First-principles data

isolated Ru⁰–Ag⁰ atom pair, lowest electronic state found, relative to the separated-atom limit by scalar-relativistic ωB97M-V (remark: not checked against measurements) => interaction energy (2.4 Å apart) -1.415 eV
isolated I⁰–Re⁰ atom pair, lowest electronic state found, relative to the separated-atom limit by scalar-relativistic LDA (remark: not checked against measurements) => interaction energy (0.4 Å apart) 8505.9 eV, interaction energy (0.45 Å apart) 5893.6 eV, interaction energy (0.5 Å apart) 4223.6 eV, interaction energy (0.6 Å apart) 2326.5 eV, interaction energy (0.7 Å apart) 1335.6 eV, interaction energy (0.8 Å apart) 790.8 eV
isolated Cu⁰–Cd⁰ atom pair, lowest electronic state found, relative to the separated-atom limit by scalar-relativistic MP2 (remark: not checked against measurements) => interaction energy (0.8 Å apart) 386.1 eV, interaction energy (0.9 Å apart) 243.5 eV, interaction energy (1 Å apart) 155.9 eV, interaction energy (1.1 Å apart) 100.2 eV, interaction energy (1.2 Å apart) 63.69 eV, interaction energy (1.3 Å apart) 40.22 eV
an isolated pair of neutral He and Pb atoms, lowest electronic state found, relative to the separate atoms by scalar-relativistic Hartree-Fock (remark: not checked against measurements) => interaction energy (0.35 Å apart) 765.2 eV, interaction energy (0.4 Å apart) 543.1 eV, interaction energy (0.45 Å apart) 394.0 eV, interaction energy (0.5 Å apart) 292.1 eV
an isolated pair of neutral O and K atoms, lowest electronic state found, relative to the separate atoms by scalar-relativistic ωB97M-V (remark: not checked against measurements) => interaction energy (0.35 Å apart) 998.1 eV, interaction energy (0.4 Å apart) 726.6 eV, interaction energy (0.45 Å apart) 547.3 eV, interaction energy (0.5 Å apart) 418.1 eV, interaction energy (0.6 Å apart) 237.6 eV, interaction energy (0.7 Å apart) 132.4 eV
isolated Na⁰–Sb⁰ atom pair, lowest electronic state found, relative to the separated-atom limit by scalar-relativistic MP2 (remark: not checked against measurements) => interaction energy (1.8 Å apart) 5.205 eV, interaction energy (2 Å apart) 2.454 eV, interaction energy (2.2 Å apart) 0.657 eV, interaction energy (2.4 Å apart) -0.317 eV, interaction energy (2.6 Å apart) -0.789 eV
pair of neutral Li atoms in vacuum, lowest electronic state found, relative to the separated-atom limit by scalar-relativistic r²SCAN (remark: not checked against measurements) => interaction energy (0.25 Å apart) 202.8 eV, interaction energy (0.3 Å apart) 147.4 eV, interaction energy (0.35 Å apart) 109.6 eV, interaction energy (0.4 Å apart) 82.60 eV, interaction energy (0.45 Å apart) 62.90 eV, interaction energy (0.5 Å apart) 48.30 eV
isolated Ti⁰–Hf⁰ atom pair, lowest electronic state found, relative to the separated-atom limit by scalar-relativistic PBE0 (remark: not checked against measurements) => interaction energy (0.7 Å apart) 619.9 eV, interaction energy (0.8 Å apart) 359.9 eV, interaction energy (0.9 Å apart) 212.5 eV
isolated He⁰–Sb⁰ atom pair, lowest electronic state found, relative to the separated-atom limit by scalar-relativistic r²SCAN (remark: not checked against measurements) => interaction energy (2.4 Å apart) 0.476 eV, interaction energy (2.6 Å apart) 0.273 eV, interaction energy (2.8 Å apart) 0.155 eV, interaction energy (3 Å apart) 0.088 eV, interaction energy (3.25 Å apart) 0.044 eV
isolated Cl⁰–Sn⁰ atom pair, lowest electronic state found, relative to the separated-atom limit by scalar-relativistic MP2 (remark: not checked against measurements) => interaction energy (1.6 Å apart) 8.706 eV, interaction energy (1.8 Å apart) 0.828 eV, interaction energy (2 Å apart) -2.509 eV, interaction energy (2.2 Å apart) -3.695 eV
an isolated pair of neutral Br and Re atoms, lowest electronic state found, relative to the separate atoms by scalar-relativistic r²SCAN (remark: not checked against measurements; lacks spin-orbit coupling, which matters here) => interaction energy (1.1 Å apart) 133.8 eV, interaction energy (1.2 Å apart) 84.83 eV, interaction energy (1.3 Å apart) 53.92 eV, interaction energy (1.4 Å apart) 34.14 eV, interaction energy (1.5 Å apart) 21.11 eV, interaction energy (1.6 Å apart) 12.35 eV
isolated K⁰–Xe⁰ atom pair, lowest electronic state found, relative to the separated-atom limit by scalar-relativistic MP2 (remark: not checked against measurements) => interaction energy (0.4 Å apart) 3272.3 eV, interaction energy (0.45 Å apart) 2390.7 eV, interaction energy (0.5 Å apart) 1798.1 eV, interaction energy (0.6 Å apart) 1040.2 eV, interaction energy (0.7 Å apart) 631.2 eV, interaction energy (0.8 Å apart) 411.1 eV